DFT results

* W2CoIr3 [R-3m, no. 166]: DFT (PBEsol) (remark: not the ground state; doubtful: the cell and its end members may not have kept one structure) energy of mixing from WCo2 and WIr2 in the Fd-3m structure -94.00 meV/atom